At the DFT-r2SCAN level, Yb3Sn5 in No. 63 shows a unscreened plasma energy of free electrons of 2.66 eV, a least unscreened plasma energy over polarisations of 2.43 eV, a lowest plasmon of 13.41 eV, a plasmonic quality −ε1/ε2 at 633 nm of 0.18, a sunlight absorbed by an opaque piece of 37 % and a daylight through a 10 nm film of 17 %.
At the DFT-r2SCAN level, Mg3ZrAg4 in No. 123 shows a unscreened plasma energy of free electrons of 6.20 eV, a least unscreened plasma energy over polarisations of 5.26 eV, a lowest plasmon of 9.66 eV, a plasmonic quality −ε1/ε2 at 633 nm of 0.51, a sunlight absorbed by an opaque piece of 28 % and a daylight through a 10 nm film of 31 %.
At the DFT-r2SCAN level, MgW4Ir5 in No. 123 shows a unscreened plasma energy of free electrons of 6.39 eV, a least unscreened plasma energy over polarisations of 4.97 eV, a sunlight absorbed by an opaque piece of 38 %, a daylight through a 10 nm film of 14 %, a width of hyperbolic range of 0.00 eV and a mean interband ε2 from 800 to 2500 nm of 29.
At the r²SCAN+rVV10 level, Ta2PtSe6 in No. 12 shows a unscreened plasma energy of free electrons of 2.07 eV, a least unscreened plasma energy over polarisations of 0.30 eV, a lowest plasmon of 20.68 eV, a sunlight absorbed by an opaque piece of 64 %, a daylight through a 10 nm film of 44 % and a width of hyperbolic range of 0.32 eV.
At the DFT-r2SCAN level, Cr4GaC2As in No. 187 shows a unscreened plasma energy of free electrons of 2.54 eV, a least unscreened plasma energy over polarisations of 2.10 eV, a lowest plasmon of 20.87 eV, a sunlight absorbed by an opaque piece of 47 %, a daylight through a 10 nm film of 22 % and a width of hyperbolic range of 0.00 eV.
At the DFT-r2SCAN level, Sc2PdGa2 in No. 127 shows a unscreened plasma energy of free electrons of 3.46 eV, a least unscreened plasma energy over polarisations of 2.67 eV, a lowest plasmon of 14.08 eV, a sunlight absorbed by an opaque piece of 45 %, a daylight through a 10 nm film of 24 % and a width of hyperbolic range of 0.00 eV.
At the DFT-r2SCAN level, PtCu5Zn6 in Immm shows a unscreened plasma energy of free electrons of 7.31 eV, a least unscreened plasma energy over polarisations of 6.69 eV, a lowest plasmon of 13.56 eV, a plasmonic quality −ε1/ε2 at 633 nm of 4.2, a sunlight absorbed by an opaque piece of 19 % and a daylight through a 10 nm film of 54 %.
According to DFT-r2SCAN, ScPd3Pt in No. 12 has a unscreened plasma energy of free electrons of 3.74 eV, a least unscreened plasma energy over polarisations of 3.23 eV, a plasmonic quality −ε1/ε2 at 633 nm of 0.01, a sunlight absorbed by an opaque piece of 40 %, a daylight through a 10 nm film of 21 % and a width of hyperbolic range of 0.00 eV.